Computed values

When C8H5ClN4 in P-1 (at 1.5 GPa) is calculated with HSE06+D3(BJ), the computed smallest direct gap is 3.806 eV and the hole mass (harmonic mean over directions) is 1.419 m_e.
We ran hybrid DFT (HSE06) on monoclinic Pt5Mn3 in No. 10 (-0.5% (001) biaxial strain) and found that its computed band gap is 0.00 eV.
We ran GW (G0W0 from PBEsol) on rhombohedral ordered Hg0.5Mg0.5Te in No. 160 and found that its computed smallest direct gap is 0.750 eV.
We ran r2SCAN+rVV10 on Rh7Ag in Fm-3m and found that its volume is 14.0 Å³/atom.
We ran HISS on Hg2MgTe3 in P-3m1 and found that its computed band gap is 0.00 eV.
We ran hybrid DFT (HSE06) on trigonal barium zincate in No. 152 and found that its computed smallest direct gap is 3.990 eV.
We ran DFT (r2SCAN) on CsBrF2 in R-3m (on the lattice of CsClF2) and found that its mean electron mass is 1.37 m_e.
We ran PET-OMAD-S (machine-learned potential) on rhombohedral InSb4Al2N7 in No. 160 (remark: without LO-TO splitting) and found that its top optical phonon is 689 cm-1.
We ran DFT (PBEsol) on TaNbPt3 in P4mm and found that its volume is 16.1 Å³/atom.
When rhombohedral B7NP3As3 in No. 160 is calculated with DFT (PBEsol), the energy of formation is -0.12 eV/atom.
When LiHg2TlSe4 in I-42m is calculated with SevenNet-0+D3(BJ) (machine-learned potential), the energy of formation is -0.39 eV/atom.
When tetragonal Ni3Pt in No. 139 is calculated with EAM (force field), the elastic constant C44 is 103.8 GPa, the Poisson's ratio (Hill average) is 0.350, the longitudinal speed of sound in a polycrystal is 4.739 km/s, the transverse speed of sound in a polycrystal is 2.276 km/s and the elastic Debye temperature is 338.0 K.
We ran DFT (LDA) on rhombohedral Zn17Y2 in No. 166 and found that its density of states within about 0.4 eV of the Fermi level is 0.244 states/eV per atom.
When Zr5Al2Ge3 in R-3m is calculated with r2SCAN+D3(BJ)-ATM, the volume is 21.2 Å³/atom.
When Rh3Cu2Ag2 in I4/mmm is calculated with PET-OMat-S (machine-learned potential), the volume is 14.5 Å³/atom.
When tetragonal Al2Ru in No. 139 is calculated with DFT (PBEsol), the volume is 13.7 Å³/atom.